Calculations on Sc6CoNi [Pmmm] with GGA-PBEsol yield a volume per atom of 19 Å^3/atom. With LAK, we obtain for Al$_{2}$MoTi$_{3}$ [P4/mmm] a volume per atom of 17 Å^3/atom. With MACE-MPA-0 (machine-learned potential), we obtain for Te2SeSO8 [Cm] (under uniaxial strain of -0.8% in the [100] direction) a volume per atom of 16 Å^3/atom. With r2SCAN meta-GGA, we obtain for Co$_{8}$TiY$_{3}$ [R3m] (remark: doubtful: the average over energy may be far from the value at the Fermi level itself, and can even change the other way) a density of states within about 0.4 eV of the Fermi energy of 0.845 states/eV per atom. Calculations on half-Heusler PbPdZr with GGA-PBEsol yield a stiffness matrix element C44 of 58.14 GPa, a Poisson's ratio (Hill) of 0.310, a polycrystalline longitudinal sound velocity of 4.322 km s⁻¹, a v$_{t}$ (polycrystal) of 2.266 km s⁻¹ and an elastic-constant Debye temperature T$_{D}$ of 270.2 K. With GGA-PBEsol, we obtain for V2MoO8 [Cmm2] a theoretical minimum direct band gap of 1.198 eV. Calculations on Ti2NbVSi4 [Pmmm] (-3% biaxial strain in the (010) plane) with r2SCAN meta-GGA yield a density of states within about 0.2 eV of the Fermi energy of 0.426 states/eV per atom and a half-trace of the in-plane stress tensor (compression negative) of -12.83 GPa. Calculations on GaTiCl$_{6}$ [R$\bar{3}$] with DFT-LDA yield a lowest q = 0 optical phonon frequency ν$_{opt}$ (minus sign if imaginary) of 94.47 1/cm. With GGA-PBEsol, we obtain for VInSrF$_{6}$ [P312] a largest on-site spin moment of 1.849 μB. Calculations on ScGa [Pnma] (on the lattice of ScSi) with LDA (VWN) yield a density of states within about 0.2 eV of the Fermi energy of 0.796 states/eV per atom. Calculations on Cu$_{3}$Ni$_{2}$ [Immm] (+2% biaxial strain parallel to (100)) with HSE06 hybrid DFT yield a theoretical band gap of 0.0 eV. With HSE06 hybrid DFT, we obtain for PtNi$_{3}$Rh$_{4}$Ge$_{4}$ [P$\bar{4}$3m] a volume per atom of 15 Å^3/atom. Calculations on Zr6GaP2 [P-62m] (+3% biaxial strain in the (0001) plane, other dimensions held) with MVS yield a density of states within about 0.2 eV of the Fermi energy of 0.294 states/eV per atom. Calculations on SrGe$_{2}$Te$_{3}$ [P$\bar{3}$m1] with OFR2 yield an orientationally averaged effective hole mass (harmonic average) of 0.382 mₑ. Calculations on ordered Hf0.5Ti0.5In0.5Al0.25Ga0.25 [#25] with HSE06 hybrid DFT yield a volume per atom of 19 Å^3/atom. With OFR2, we obtain for RhRuTi$_{4}$ [P4/mmm] a reflectance at 589 nm of 60.61 %, a n(589 nm) of 4.184, an extinction coefficient κ (λ = 589 nm) of 3.952, a n(193 nm) of 0.964 and an extinction coefficient κ (λ = 193 nm) of 2.565.